Computed values

[r2SCAN on r2SCAN+rVV10 geometries] free-standing ZrO2 slab (parent phase: polar orthorhombic Pca21, orientation: (001), cation layers: 3), P along [001], double-sided H2O adsorption (2 per face) with 1 H⁺ removed at P+ and re-adsorbed at P−, all per 27 Å² cell (remark: not checked against measurements): surface energy (mean of both faces, relative to the crystal and free H2O at 0 K) = -0.23 J/m2, energy relative to the bulk monoclinic (P21/c) phase and free H2O at 0 K = -75.8 meV per cation, energy of the crystal that it was cut from relative to the bulk monoclinic (P21/c) phase = 50.0 meV per cation
[r2SCAN+rVV10] free-standing (-101) slab of monoclinic (P21/c) Hf0.5Zr0.5O2 with 8 cation layers, interleaved Hf and Zr atomic planes, adsorbate-free (remark: not checked against measurements): surface energy (mean of both faces) = 1.73 J/m2, energy relative to the bulk monoclinic (P21/c) phase = 471.9 meV per cation, magnitude of the difference between its faces' vacuum levels = 0.00 eV
[one-shot HSE06 on r2SCAN+rVV10 orbitals and geometries] free-standing (001) slab of monoclinic (P21/c) HfO2 with 6 cation layers, clean surface, 1×2 supercell (remark: not checked against measurements): surface energy (mean of both faces) = 1.51 J/m2, energy relative to the bulk monoclinic (P21/c) phase = 413.3 meV per cation